Simulation summary

Sr2Ag3AuGa4 in P-4m2 was studied in r2SCAN, where its mean Bader basin volume (Sr) equals 19.5 Å³, its mean Bader basin volume (Ag) equals 24.1 Å³, its mean Bader basin volume (Au) equals 26.6 Å³ and its mean Bader basin volume (Ga) equals 19.8 Å³.
hexagonal PdAuGa in P-62m was studied in r2SCAN, where its mean Bader basin volume (Pd) equals 16.3 Å³, its mean Bader basin volume (Au) equals 19.4 Å³ and its mean Bader basin volume (Ga) equals 11.6 Å³.
orthorhombic LiSrLaS<sub>3</sub> in Pnma was studied in r2SCAN, where its mean Bader basin volume (Li) equals 3.2 Å³, its mean Bader basin volume (Sr) equals 19.1 Å³, its mean Bader basin volume (La) equals 21.0 Å³ and its mean Bader basin volume (S) equals 31.4 Å³.
Within r²SCAN+rVV10, orthorhombic La<sub>4</sub>FeSb<sub>2</sub>Se<sub>10</sub> in Pbcm is found to have a mean Bader basin volume (La) of 21.4 Å³, a mean Bader basin volume (Fe) of 12.8 Å³, a mean Bader basin volume (Sb) of 21.7 Å³ and a mean Bader basin volume (Se) of 28.7 Å³.
Within r²SCAN+rVV10, triclinic CuInI<sub>3</sub>Br in P1 is found to have a mean Bader basin volume (Cu) of 16.4 Å³, a mean Bader basin volume (In) of 21.3 Å³, a mean Bader basin volume (I) of 45.9 Å³ and a mean Bader basin volume (Br) of 38.4 Å³.
tetragonal Ti<sub>2</sub>TaIn in P4/mmm was studied in r2SCAN, where its mean Bader basin volume (Ti) equals 12.6 Å³, its mean Bader basin volume (Ta) equals 23.4 Å³ and its mean Bader basin volume (In) equals 25.0 Å³.
C16H15NO4S in P-1 was studied in r²SCAN+rVV10, where its mean Bader basin volume (C) equals 9.7 Å³, its mean Bader basin volume (H) equals 5.8 Å³, its mean Bader basin volume (O) equals 15.8 Å³, its mean Bader basin volume (N) equals 12.7 Å³ and its mean Bader basin volume (S) equals 15.8 Å³.
BaSc2Sb2 in I4/mmm was studied in r²SCAN+rVV10, where its mean Bader basin volume (Ba) equals 30.4 Å³, its mean Bader basin volume (Sc) equals 14.7 Å³ and its mean Bader basin volume (Sb) equals 47.5 Å³.
Within r2SCAN, orthorhombic Ag<sub>2</sub>BeSiO<sub>4</sub> in Pca2<sub>1</sub> is found to have a mean Bader basin volume (Ag) of 16.8 Å³, a mean Bader basin volume (Be) of 1.4 Å³, a mean Bader basin volume (Si) of 2.7 Å³ and a mean Bader basin volume (O) of 12.8 Å³.
Within r2SCAN, Pt9In2Ga in P4/mmm is found to have a mean Bader basin volume (Pt) of 17.0 Å³, a mean Bader basin volume (In) of 12.7 Å³ and a mean Bader basin volume (Ga) of 10.3 Å³.
Within r2SCAN, tetragonal ordered Hf<sub>0.5</sub>Zr<sub>2.5</sub>In<sub>2</sub> in P4/mmm is found to have a mean Bader basin volume (Hf) of 22.1 Å³, a mean Bader basin volume (Zr) of 19.4 Å³ and a mean Bader basin volume (In) of 25.9 Å³.
Within r2SCAN, rhombohedral Mn<sub>4</sub>FeCo<sub>10</sub>Ga<sub>5</sub> in R-3m is found to have a mean Bader basin volume (Mn) of 10.4 Å³, a mean Bader basin volume (Fe) of 10.6 Å³, a mean Bader basin volume (Co) of 12.0 Å³ and a mean Bader basin volume (Ga) of 11.7 Å³.
Within r²SCAN+U, FeMgNpO6 in P-31c, no. 163 is found to have a mean Bader basin volume (Mg) of 4.5 Å³, a mean Bader basin volume (Fe) of 8.0 Å³, a mean Bader basin volume (Np) of 13.1 Å³ and a mean Bader basin volume (O) of 12.9 Å³.
Au8Al2Si in Immm was studied in r2SCAN, where its mean Bader basin volume (Au) equals 20.5 Å³, its mean Bader basin volume (Al) equals 7.3 Å³ and its mean Bader basin volume (Si) equals 10.9 Å³.
orthorhombic TaWB<sub>2</sub> in Pmc2<sub>1</sub> was studied in r2SCAN, where its mean Bader basin volume (Ta) equals 11.8 Å³, its mean Bader basin volume (W) equals 13.8 Å³ and its mean Bader basin volume (B) equals 8.7 Å³.
C9H12Cl2NO4P in P-1 was studied in r²SCAN+rVV10, where its mean Bader basin volume (C) equals 9.4 Å³, its mean Bader basin volume (H) equals 5.2 Å³, its mean Bader basin volume (P) equals 4.4 Å³, its mean Bader basin volume (O) equals 17.4 Å³, its mean Bader basin volume (N) equals 11.4 Å³ and its mean Bader basin volume (Cl) equals 31.8 Å³.